Computed values

[optB88-vdW//rev-vdW-DF2] the reaction SiI2CH3* → SiICH3* + I* on Si-terminated HfSi(210) (axes b < c < a) (remark: not checked against measurements): surface reaction energy ΔE, each adsorbate in its own cell = -0.13 eV
[r2SCAN+rVV10//rev-vdW-DF2] surface step NH2* + O* → NH* + OH* on the Sc/Si-terminated (010) surface of ScSi, indexed with axes c < a < b (remark: not checked against measurements): surface reaction energy ΔE, each adsorbate in its own cell = 0.70 eV
[rev-vdW-DF2] elementary step CH3OH* → CH3O* + H* on CO-covered Ru(0001) with 5.9 preadsorbed CO per nm², surface cell area 1.02 nm² (remark: not checked against measurements): surface reaction energy ΔE, each adsorbate in its own cell = -0.52 eV
[rev-vdW-DF2//r2SCAN+rVV10] β-Si3N4(0001) with 6.0 NH2 and 6.0 NH per nm², reaction N-H* + N-InMe2* → (N)2InMe* + CH4 (later ligand exchange; following N-H* + InMe3 → N-InMe2* + CH4; the grafted In is bonded to one N and two NH2 of the surface), 1.50 nm² cell (remark: not checked against measurements): reaction energy to the separated products = -0.30 eV, reaction energy with the products still adsorbed = -0.43 eV, volatile by-product desorption energy = 0.13 eV
[r2SCAN+rVV10//rev-vdW-DF2] decomposition of surface-bound Si3H8 to surface-bound SiH3SiH2SiH2 and H on Si-terminated IrSi(011) (b < a < c) bearing an F precoverage of 5.1 per nm², surface cell area 1.57 nm² (remark: not checked against measurements; an adsorbed state may be short-lived; it may split as it lands): surface reaction energy ΔE, each adsorbate in its own cell = -1.80 eV
[RPBE//rev-vdW-DF2] the reaction Rh(CH2CHCHCH2)* → Rh(CH2CHCHCH)* + H* on Rh(100) (remark: this method puts whole depositions too far uphill): surface reaction energy ΔE, each adsorbate in its own cell = 0.14 eV
[optB88-vdW//rev-vdW-DF2] dissociation of adsorbed Si3H8 into adsorbed SiH3SiH2 and SiH3 on the Co/Si-terminated CoSi(100) surface bearing 3.4 CH2CHCH2 per nm², surface cell area 1.17 nm² (remark: not checked against measurements; the layer rearranges into a higher form than its reference, and a lower one may exist; it may split as it lands): surface reaction energy ΔE, each adsorbate in its own cell = -0.54 eV
[rev-vdW-DF2 on r2SCAN+rVV10 geometries] a-GeSe2, reaction Se-Se + H2 → Se-H + H-Se of one molecule with one Se-Se bond, at one 2.31 Å bond picked for a low transition state and for a low product, with the attacked Se bonded to 1 Se and 1 Ge, and the leaving Se to 1 Se and 1 Ge at an angle of 100° to the bond (remark: the same calculation in r2SCAN+rVV10 missed its lab check on reaction energies; a learned potential made the glass): Δ_rE relative to the infinitely separated molecule and glass, negative if exoergic = -0.10 eV
[RPBE//rev-vdW-DF2] the reaction Al(CH3)Cl2* → AlCl2* + CH3* on Al-terminated D023-ZrAl3(110) (remark: this method puts whole depositions too far uphill): surface reaction energy ΔE, each adsorbate in its own cell = 0.23 eV
[rev-vdW-DF2//r2SCAN+rVV10] uncovered In0.5Ga0.5As (110) crystal face, etch step (*AsH)(*Cl)GaCl2 → the surface without it + GaCl3(g) (GaCl3 leaving; once the site has reacted with 3 HCl), 1.46 nm² surface cell (remark: not checked against measurements; the alloy is an ordered stand-in): ΔE_rxn (to separated products) = 1.41 eV
[rev-vdW-DF2] H loss from adsorbed C2H2 to give CHC* and H* on Al/Ir-terminated IrAl(110) with 15.6 atoms/nm² of predeposited Al, surface cell area 1.02 nm² (remark: not checked against measurements): surface reaction energy ΔE, each adsorbate in its own cell = 0.88 eV
[RPBE//r2SCAN+rVV10] fluorinated (-111)-oriented slab of monoclinic ZrO2 with 18.0 × 10¹⁴ fluorine atoms per cm², ligand transfer F* + CCl4 → Cl* + CFCl3, which hands Cl to a top Zr atom (originally bonded to 5 F and 3 O), 1.33 nm² surface cell (remark: not checked against measurements; other bonds change too; the product has a lower form; the starting site has a lower form; the surface is metastable, as it has a lower form): energy of the separated products relative to the separated reactants = 1.28 eV, ΔE_des of the gaseous product = -0.35 eV
[r2SCAN+rVV10//rev-vdW-DF2] the reaction Ir(cod)(Cp)* + O* → Ir(cyclo[CCH2CH2CHCHCH2CH2CH])(Cp)* + OH* on Ir(100), cod: 1,5-cyclooctadiene (remark: this method puts whole depositions too far uphill; an adsorbate's ring lies on the surface, and has nearly left its metal): surface reaction energy ΔE, each adsorbate in its own cell = -3.71 eV
[r2SCAN on r2SCAN+rVV10 geometries] a-InGaZnO4, reaction In-O + H2S → In-SH + H-O of one molecule with one In-O bond, for one 2.09 Å bond chosen for a low-energy transition state, attacked In bonded to 5 O, leaving O bonded to 1 Zn and 2 In at 93° and 132° to that bond (remark: the same calculation in r2SCAN+rVV10 missed its lab check on reaction energies; a learned potential made the glass; other bonds change too; the search is unsure in glasses with a metal; the molecule falls apart with next to no barrier; includes a lasting rearrangement of the glass): Δ_rE relative to the infinitely separated molecule and glass, negative if exoergic = 0.38 eV
[rev-vdW-DF2//r2SCAN+rVV10] Ta(110) with 3.3 F per nm² on its terrace, etch step *TaF + *F → TaF2(g) (the Ta is an adatom, and takes F from the terrace), 1.23 nm² cell (remark: not checked against measurements; its electronic state is in doubt): surface reaction energy before product desorption = 0.06 eV, reaction energy with the product kept adsorbed in its lowest-energy geometry found = -0.57 eV
[RPBE//rev-vdW-DF2] the reaction MoOBr* → MoO* + Br* on Mo/Si-terminated tetragonal MoSi2(110) (remark: this method puts whole depositions too far uphill): surface reaction energy ΔE, each adsorbate in its own cell = 1.19 eV